compound & symmetry & case & functional & remark & result \\
\hline
GaP & - & ruthenium replacing gallium (Ru_Ga), spin magnetic moments of 2 and 3 μB in charge states -1 and -2, respectively & r²SCAN & the spin is unsure; such values missed their lab check & relaxation energy (charge -1, from the geometry of charge -2) 0.16 eV; Huang Rhys factor (charge -1, from the geometry of charge -2) 7.6; effective phonon energy (charge -1, along the -1/-2 configuration coordinate) 18 meV; relaxation energy (charge -2, from the geometry of charge -1) 0.15 eV; Huang Rhys factor (charge -2, from the geometry of charge -1) 7.4; effective phonon energy (charge -2, along the -1/-2 configuration coordinate) 18 meV \\
diamond-cubic Ge & Fd-3m & Mn on Ge's site, net spin 4 μB at charge -1 and 5 μB at charge -2 & DD-r2SCAN & such values missed their lab check & relaxation energy (charge -1, from the geometry of charge -2) 0.05 eV; Huang Rhys factor (charge -1, from the geometry of charge -2) 4.4; effective phonon energy (charge -1, along the -1/-2 configuration coordinate) 10 meV; relaxation energy (charge -2, from the geometry of charge -1) 0.06 eV; Huang Rhys factor (charge -2, from the geometry of charge -1) 5.1; effective phonon energy (charge -2, along the -1/-2 configuration coordinate) 11 meV \\
m-HfO2 & - & boron interstitial (B_i), spin state with total moment 1 μB for defect charge -2 and 0 μB for defect charge -3, metastable form of the defect at charge -2 & HSE & one charge is never the lowest (negative U); such values missed their lab check & relaxation energy (charge -2, from the geometry of charge -3) 0.91 eV; Huang Rhys factor (charge -2, from the geometry of charge -3) 27; effective phonon energy (charge -2, along the -2/-3 configuration coordinate) 26 meV; relaxation energy (charge -3, from the geometry of charge -2) 0.91 eV; Huang Rhys factor (charge -3, from the geometry of charge -2) 26; effective phonon energy (charge -3, along the -2/-3 configuration coordinate) 28 meV \\
α-quartz SiO2 & P3221 & interstitial K, net spin 0 μB at charge +1 and 1 μB at charge 0 & r²SCAN & one charge is never the lowest (negative U); such values missed their lab check & relaxation energy (charge +1, from the geometry of charge 0) 3.31 eV \\
InP & - & gold replacing indium (Au_In), spin magnetic moments of 2 and 1 μB in charge states 0 and -1, respectively & HISS & the spin is unsure; such values missed their lab check & relaxation energy (charge 0, from the geometry of charge -1) 0.17 eV; Huang Rhys factor (charge 0, from the geometry of charge -1) 13; effective phonon energy (charge 0, along the 0/-1 configuration coordinate) 11 meV; relaxation energy (charge -1, from the geometry of charge 0) 0.17 eV; Huang Rhys factor (charge -1, from the geometry of charge 0) 13; effective phonon energy (charge -1, along the 0/-1 configuration coordinate) 12 meV \\
4H-SiC & - & oxygen replacing carbon neighboring a vacant silicon site (O_C–Va_Si), on a hexagonal C lattice site and a quasi-cubic Si lattice site, total spin moment 1 μB in the +1 charge state and 2 μB in the 0 charge state & r²SCAN & may be a broken-symmetry spin state; such values missed their lab check & relaxation energy (charge +1, from the geometry of charge 0) 0.24 eV; Huang Rhys factor (charge +1, from the geometry of charge 0) 3.4; effective phonon energy (charge +1, along the +1/0 configuration coordinate) 57 meV; relaxation energy (charge 0, from the geometry of charge +1) 0.24 eV; Huang Rhys factor (charge 0, from the geometry of charge +1) 3.5; effective phonon energy (charge 0, along the +1/0 configuration coordinate) 57 meV \\
HfSiO4 & #141 & hydrogen interstitial (H_i), spin magnetic moments of 0 and 1 μB in charge states +1 and 0, respectively & HISS & one charge is never the lowest (negative U); such values missed their lab check & relaxation energy (charge +1, from the geometry of charge 0) 5.01 eV; relaxation energy (charge 0, from the geometry of charge +1) 1.30 eV \\
alpha-Al2O3 & R-3c & interstitial Au, net spin 0 μB at charge +3 and 1 μB at charge +2, in a metastable form at charge +2 & r²SCAN & the same atoms are lower as another defect; such values missed their lab check & relaxation energy (charge +3, from the geometry of charge +2) 1.01 eV; Huang Rhys factor (charge +3, from the geometry of charge +2) 19; effective phonon energy (charge +3, along the +3/+2 configuration coordinate) 40 meV; relaxation energy (charge +2, from the geometry of charge +3) 1.14 eV; Huang Rhys factor (charge +2, from the geometry of charge +3) 21; effective phonon energy (charge +2, along the +3/+2 configuration coordinate) 43 meV \\
hexagonal La2O3 & - & aluminum replacing lanthanum (Al_La), spin magnetic moments of 1 and 0 μB in charge states +1 and 0, respectively & r²SCAN & from an extrapolated curve; such values missed their lab check & relaxation energy (charge +1, from the geometry of charge 0) 0.73 eV; Huang Rhys factor (charge +1, from the geometry of charge 0) 30 \\
β-Si3N4 & #176 & nitrogen self-interstitial (N_i), spin state with total moment 1 μB for defect charge 0 and 0 μB for defect charge -1, metastable form of the defect at charge -1 & HISS & such values missed their lab check & relaxation energy (charge 0, from the geometry of charge -1) 1.07 eV; Huang Rhys factor (charge 0, from the geometry of charge -1) 12; effective phonon energy (charge 0, along the 0/-1 configuration coordinate) 85 meV; relaxation energy (charge -1, from the geometry of charge 0) 1.04 eV; Huang Rhys factor (charge -1, from the geometry of charge 0) 12; effective phonon energy (charge -1, along the 0/-1 configuration coordinate) 81 meV \\
Si & - & zinc substitutional neighboring an iron interstitial (Zn_Si–Fe_i), spin magnetic moments of 4 and 3 μB in charge states 0 and -1, respectively & r²SCAN & such values missed their lab check & relaxation energy (charge 0, from the geometry of charge -1) 0.07 eV; Huang Rhys factor (charge 0, from the geometry of charge -1) 3.6; effective phonon energy (charge 0, along the 0/-1 configuration coordinate) 18 meV; relaxation energy (charge -1, from the geometry of charge 0) 0.07 eV; Huang Rhys factor (charge -1, from the geometry of charge 0) 3.9; effective phonon energy (charge -1, along the 0/-1 configuration coordinate) 19 meV \\
cubic diamond (C) & - & antimony substitutional (Sb_C), spin magnetic moments of 0 and 1 μB in charge states +1 and 0, respectively & HISS & such values missed their lab check & relaxation energy (charge +1, from the geometry of charge 0) 0.32 eV; Huang Rhys factor (charge +1, from the geometry of charge 0) 8.1; effective phonon energy (charge +1, along the +1/0 configuration coordinate) 39 meV; effective phonon energy (charge 0, along the +1/0 configuration coordinate) 33 meV; emission width at 0 K (hole capture at charge 0) 0.29 eV \\
AlN & - & hydrogen interstitial (H_i), spin magnetic moments of 1 and 0 μB in charge states 0 and -1, respectively & HISS & one charge is never the lowest (negative U); such values missed their lab check & relaxation energy (charge 0, from the geometry of charge -1) 1.36 eV; Huang Rhys factor (charge 0, from the geometry of charge -1) 20; effective phonon energy (charge 0, along the 0/-1 configuration coordinate) 64 meV; relaxation energy (charge -1, from the geometry of charge 0) 1.60 eV; Huang Rhys factor (charge -1, from the geometry of charge 0) 21; effective phonon energy (charge -1, along the 0/-1 configuration coordinate) 72 meV \\
wurtzite ZnO & P63mc & vacancy of O next to interstitial H, net spin 0 μB at charge +3 and 1 μB at charge +2, in a metastable form at charge +2 & HSE & one charge is never the lowest (negative U); the pair isn't bound at some charges; such values missed their lab check & relaxation energy (charge +3, from the geometry of charge +2) 1.19 eV; Huang Rhys factor (charge +3, from the geometry of charge +2) 70; effective phonon energy (charge +3, along the +3/+2 configuration coordinate) 15 meV; effective phonon energy (charge +2, along the +3/+2 configuration coordinate) 15 meV; emission width at 0 K (hole capture at charge +2) 0.41 eV \\
InGaZnO4 & #10 & sulfur replacing oxygen (S_O), cation-ordered cell, O site with 3 In + 1 Zn neighbours and average bond length 2.12 Å, M = 0 μB at charge +4, M = 1 μB at charge +3 & HSE & it has rearranged away from the named sites; one charge is never the lowest (negative U); an unsure charge correction; such values missed their lab check & relaxation energy (charge +4, from the geometry of charge +3) 2.78 eV; Huang Rhys factor (charge +4, from the geometry of charge +3) 65; effective phonon energy (charge +4, along the +4/+3 configuration coordinate) 41 meV; effective phonon energy (charge +3, along the +4/+3 configuration coordinate) 20 meV \\
GaN & - & nitrogen-on-gallium antisite defect (N_Ga), spin magnetic moments of 1 and 0 μB in charge states +1 and 0, respectively & r²SCAN & such values missed their lab check & relaxation energy (charge +1, from the geometry of charge 0) 0.63 eV; Huang Rhys factor (charge +1, from the geometry of charge 0) 15; effective phonon energy (charge +1, along the +1/0 configuration coordinate) 37 meV; relaxation energy (charge 0, from the geometry of charge +1) 0.56 eV; Huang Rhys factor (charge 0, from the geometry of charge +1) 15; effective phonon energy (charge 0, along the +1/0 configuration coordinate) 31 meV \\
bixbyite In2O3 & Ia-3 & Al on In's site, on the In site with 6 O neighbours at a mean 2.19 Å, net spin 1 μB at charge +1 and 0 μB at charge 0, in a metastable form at charge 0 & r²SCAN & from an extrapolated curve; such values missed their lab check & relaxation energy (charge +1, from the geometry of charge 0) 0.58 eV; Huang Rhys factor (charge +1, from the geometry of charge 0) 16 \\
zinc-blende SiGe & - & vacant silicon site neighboring a fluorine interstitial (Va_Si–F_i), atomically ordered alloy, net magnetization 1 μB/cell (q = 0), 2 μB/cell (q = -1) & DD-r2SCAN & the same atoms are lower as another defect; the spin is unsure; such values missed their lab check & relaxation energy (charge 0, from the geometry of charge -1) 0.10 eV; Huang Rhys factor (charge 0, from the geometry of charge -1) 7.4; effective phonon energy (charge 0, along the 0/-1 configuration coordinate) 13 meV; relaxation energy (charge -1, from the geometry of charge 0) 0.12 eV; Huang Rhys factor (charge -1, from the geometry of charge 0) 9.1; effective phonon energy (charge -1, along the 0/-1 configuration coordinate) 13 meV \\
monoclinic ZrO2 & P21/c & Si on Zr's site, net spin 1 μB at charge +1 and 0 μB at charge 0, in a metastable form at charge +1 & r²SCAN & from an extrapolated curve; such values missed their lab check & relaxation energy (charge +1, from the geometry of charge 0) 1.09 eV; Huang Rhys factor (charge +1, from the geometry of charge 0) 29 \\